| formula | space group | system | theory | remark | result |
|---|---|---|---|---|---|
| Cu diffusion along the coincidence interface of Ru(0001) with N-terminated wurtzite AlN(000-1) | - | matched at 4:3 surface cells, rotated by 30°, AlN strained by 0.5% and 0.5% | RPBE | the same calculation in r2SCAN missed its lab check; an idealized interface | Cu_Ru–V_Ru pair migration barrier along [2-1-10] 2.12 eV; Cu_Ru–V_Ru pair migration barrier along [01-10] 2.12 eV |
| interstitial H near the interface of pseudomorphic In0.5Ga0.5As on InP(001) | - | 8.9 Å into the In0.5Ga0.5As from interface 1, bonded to 1 As at charge +1, bonded to 1 Ga at charge -1 | DFT-HSE06 | one site in one model | spin-only total magnetic moment of the supercell, charge state 0 1 μ_B; d_min of the H atom (bond to As, q = 0) 1.696 Å; IAO atomic charge of H for the defect in charge state 0 -0.06 e; largest atomic Hirshfeld spin population, on As, charge state 0 0.29 μ_B |
| 2H-molybdenum diselenide | - | Li at an interstitial site | DFT-HSE06 | a lower state may be missing; this method missed its lab check | q_max (stable charge states) 1 e; q_min (lowest stable charge state) 0.00 e |
| titanium silicon carbide (Ti3SiC2) | P63/mmc | In diffusing by the vacancy mechanism, Si-site substitutional–vacancy pair, vacancy also on the Si site | RPBE on r2SCAN geometries | not checked against measurements | solute–vacancy binding enthalpy at 0 K (positive when the pair is bound) -0.02 eV |
| cubic cadmium sulfide | F-43m | K-for-Cd substitution | r2SCAN with HSE06 band edges | this method missed its lab check | q_max (stable charge states) 1 e; q_min (lowest stable charge state) -1 e |
| the gas-phase dissociative ionization e⁻ + SiMe3(CH2tBu) → SiMe2(CH2tBu)⁺ + CH3 + 2 e⁻ | - | - | CCSD(T)//ωB97X-D3(BJ) | not checked against measurements | thermodynamic threshold energy at 0 K 9.85 eV |
| silicon (Si) | - | Sb substitutional neighboring a Te substitutional, ground-state configuration in each charge state | DFT-HSE06 | - | charge-state +1 relaxation volume, Fermi level pinned to the valence band edge 23.5 Å³; defect relaxation volume in charge state +1 at E_F = E_CBM 20.6 Å³; biaxial strain coefficient of the formation energy ((001) plane, tensile strain positive) in charge state +1, Fermi energy at the valence-band maximum -181 meV/%; strain derivative of the defect formation energy for uniaxial stress along [110] (tensile strain positive), charge state +1, E_F at the VBM, minimum over defect orientations -106 meV/%; formation energy change per unit tensile strain under [110] uniaxial stress, highest value over orientations, q = +1, E_F at the valence band maximum -63 meV/% |
| electron-impact ionization of the gaseous tetrahydrofuran adduct of WF6 with loss of neutral THF, giving WF6⁺ and 2 electrons | - | thf: tetrahydrofuran | PBE0-D3(BJ)//ωB97X-D3(BJ) | not checked against measurements | thermodynamic threshold energy at 0 K 13.87 eV |